{"compound": "SrPdPtBi2", "space_group": "P21/m", "method": "r2SCAN+rVV10", "spectral position of the reflectivity minimum [nm]": 480, "reflectivity at the bottom of the spectral dip [%]": 32}
{"compound": "C7H5ClO2Ru", "space_group": "P21/c", "method": "r2SCAN+rVV10", "theoretical direct band gap [eV]": 2.99}
{"compound": "Ag6PtF12", "space_group": "R-3", "method": "HSE06", "theoretical E_g (one spin channel) [eV]": 3.56}
{"compound": "InTa(PO4)2", "space_group": "C2/m", "method": "r²SCAN", "energy above the convex hull [meV/atom]": 76, "E_coh [eV/atom]": 5.75, "density ρ [g/cc]": 4.26, "formation energy E_f calculated with spin–orbit coupling (SOC) [eV/atom]": -2.422}
{"compound": "RbPtGe2", "space_group": "Cmcm", "method": "r²SCAN", "real relative permittivity (n² − k²) at 633 nm": 2.0, "imaginary permittivity ε″ at 633 nm": 11}
{"compound": "SbAsO4", "space_group": "P21/m", "method": "r2SCAN+rVV10 shifted to the HSE06 gap", "refractive index at 43° from [001] at a wavelength of 589 nm": 1.91, "index of refraction at 47° to the a-axis for a wavelength of 589 nm": 2.02, "n (E ∥ b, λ = 589 nm)": 2.09}
{"compound": "Rb4AuOBr", "space_group": "I4mm", "method": "r2SCAN+rVV10", "m_e* (∥ ab) [m_e]": 0.49}
{"compound": "C17H10F6N2NiOS2", "space_group": "P-1", "method": "r2SCAN+rVV10", "volume [A^3/atom]": 11}
{"compound": "Sr3Pt4In4", "space_group": "Immm", "method": "r²SCAN", "mean net atomic charge of Sr from Bader analysis [e]": 1.39, "mean net atomic charge of Pt from Bader analysis [e]": -1.41, "mean net atomic charge of In from Bader analysis [e]": 0.37}
{"compound": "Tl4InSbCl12", "space_group": "P4/mmm", "method": "r2SCAN+rVV10", "electric field gradient V_zz at Sb [×10²¹ V/m²]": 1.53, "EFG asymmetry parameter η at the Sb site": 0.00, "magnitude of e²qQ/h at the Sb site [MHz]": 20.1, "max. NQR freq. (Sb) [MHz]": 6.04}
{"compound": "Hf2IrGe2", "space_group": "C2/m", "method": "r²SCAN", "real relative permittivity (n² − k²) at 633 nm": 7.7, "imaginary permittivity ε″ at 633 nm": 20}
{"compound": "La3Pt2Al9", "space_group": "Immm", "method": "r²SCAN", "imaginary part of the interband dielectric function at 0.5 eV": 44, "imaginary part of the interband dielectric function at 0.75 eV": 30, "imaginary part of the interband dielectric function at 1 eV": 28, "imaginary part of the interband dielectric function at 1.25 eV": 29, "imaginary part of the interband dielectric function at 1.5 eV": 30, "imaginary part of the interband dielectric function at 2 eV": 26}
{"compound": "LaY2Pt", "space_group": "Pnma", "method": "r²SCAN", "magnetization M [μB/atom]": 0.2}
{"compound": "Mg2In3Sn4", "space_group": "C2/m", "method": "r²SCAN", "imaginary part of the interband dielectric function at 0.5 eV": 85, "imaginary part of the interband dielectric function at 0.75 eV": 85, "imaginary part of the interband dielectric function at 1 eV": 87, "imaginary part of the interband dielectric function at 1.25 eV": 59, "imaginary part of the interband dielectric function at 1.5 eV": 45, "imaginary part of the interband dielectric function at 2 eV": 31}
{"compound": "TaVPd", "space_group": "P4/nmm", "method": "r²SCAN", "magnitude of e²qQ/h at the V site [MHz]": 1.72, "max. NQR freq. (V) [MHz]": 0.368, "electric field gradient V_zz at Pd [×10²¹ V/m²]": -9.67, "EFG asymmetry parameter η at the Pd site": 0.00, "magnitude of e²qQ/h at the Pd site [MHz]": 154, "max. NQR freq. (Pd) [MHz]": 46.3}
{"compound": "ScNiZnAl", "space_group": "F-43m", "method": "r²SCAN", "number of 3p electrons per aluminum atom in filled states": 3.0, "band center ε_3p − E_F of occupied Al states [eV]": -3.12}
{"compound": "SrPd3Ga2", "space_group": "P6/mmm", "method": "r²SCAN", "mean net atomic charge of Sr from Bader analysis [e]": 1.41, "mean net atomic charge of Pd from Bader analysis [e]": -0.67, "mean net atomic charge of Ga from Bader analysis [e]": 0.29}
{"compound": "La4Ag2O", "space_group": "I4/mmm", "method": "r²SCAN", "stiffness coefficient c11 [GPa]": 93.2, "stiffness coefficient c12 [GPa]": 38.8, "stiffness coefficient c13 [GPa]": 50.4, "stiffness coefficient c33 [GPa]": 89.6, "stiffness coefficient c44 [GPa]": 13.4, "stiffness coefficient c66 [GPa]": 28.5}
{"compound": "Ag5Al6", "space_group": "C2/m", "method": "r²SCAN", "imaginary part of the interband dielectric function at 3 eV": 8.6, "imaginary part of the interband dielectric function at 5 eV": 3.1}
{"compound": "Mg5IrPt4", "space_group": "P4/mmm", "method": "r²SCAN", "imaginary part of the interband dielectric function at 0.5 eV": 97, "imaginary part of the interband dielectric function at 0.75 eV": 49, "imaginary part of the interband dielectric function at 1 eV": 35, "imaginary part of the interband dielectric function at 1.25 eV": 27, "imaginary part of the interband dielectric function at 1.5 eV": 23, "imaginary part of the interband dielectric function at 2 eV": 16}
{"compound": "SrLaFe2O6", "space_group": "P21/m", "method": "r2SCAN+U", "magnetization M [μB/atom]": 0.0}
{"compound": "BaCaMg2Ni", "space_group": "P4/mmm", "method": "r²SCAN", "mean net atomic charge of Ba from Bader analysis [e]": 0.83, "mean net atomic charge of Ca from Bader analysis [e]": 1.12, "mean net atomic charge of Mg from Bader analysis [e]": 0.86, "mean net atomic charge of Ni from Bader analysis [e]": -3.66}
{"compound": "NaCa2MnBr8", "space_group": "P2/m", "method": "r2SCAN+U+rVV10", "ΔE to next VB (same spin) [eV]": 0.01}
{"compound": "La2CoSe", "space_group": "Cmcm", "method": "r2SCAN+rVV10", "electric field gradient V_zz at Co [×10²¹ V/m²]": -0.81, "EFG asymmetry parameter η at the Co site": 0.84, "magnitude of e²qQ/h at the Co site [MHz]": 8.21, "max. NQR freq. (Co) [MHz]": 1.62, "electric field gradient V_zz at Se [×10²¹ V/m²]": 1.70, "EFG asymmetry parameter η at the Se site": 0.18}